DFT results

Formula	Symmetry	System	Theory	Remark	Result
PtAl<sub>2</sub>V<sub>2</sub>Te<sub>7</sub>	P3m1	temperature: 300	r2SCAN+D4	without scattering by spins	lattice thermal conductivity along the most conductive direction at 300 K (dispersion-corrected r2SCAN) 17.6 W/(m·K); average LTC at 300 K excluding isotope scattering, from r2SCAN Boltzmann transport calculations 12.77 W/(m·K); lattice thermal conductivity along the a axis at 300 K from the Boltzmann transport equation with r2SCAN 17.61 W/(m·K); lattice thermal conductivity along the b axis at 300 K (BTE, r2SCAN) 17.61 W/(m·K); phonon thermal conductivity along the c axis at 300 K from r2SCAN Boltzmann transport calculations 0.90 W/(m·K)
β-bismuth(I) iodide	C2/m	temperature: 300	r2SCAN+rVV10	-	lattice thermal conductivity along the most conductive direction at 300 K (dispersion-corrected r2SCAN) 1.9 W/(m·K); average LTC at 300 K excluding isotope scattering, from r2SCAN Boltzmann transport calculations 0.94 W/(m·K); 4ph scattering rate Γ<sub>4ph</sub> normalised by the total rate for heat-carrying modes at 300 K (BTE with r2SCAN force constants) 15.0 %; cutoff MFP giving half of the total lattice thermal conductivity at 300 K by the BTE with the r2SCAN meta-GGA 15.2 nm; lattice thermal conductivity along the a axis at 300 K from the Boltzmann transport equation with r2SCAN 0.48 W/(m·K); lattice thermal conductivity along the b axis at 300 K (BTE, r2SCAN) 1.94 W/(m·K)
Mo<sub>2</sub>SiSe<sub>4</sub>S<sub>2</sub>	P-3m1	temperature: 300	r2SCAN+rVV10	-	lattice thermal conductivity along the most conductive direction at 300 K (dispersion-corrected r2SCAN) 44.6 W/(m·K); average LTC at 300 K excluding isotope scattering, from r2SCAN Boltzmann transport calculations 32.54 W/(m·K); 4ph scattering rate Γ<sub>4ph</sub> normalised by the total rate for heat-carrying modes at 300 K (BTE with r2SCAN force constants) 1.8 %; cutoff MFP giving half of the total lattice thermal conductivity at 300 K by the BTE with the r2SCAN meta-GGA 121.7 nm; lattice thermal conductivity along the a axis at 300 K from the Boltzmann transport equation with r2SCAN 44.63 W/(m·K); lattice thermal conductivity along the b axis at 300 K (BTE, r2SCAN) 44.63 W/(m·K)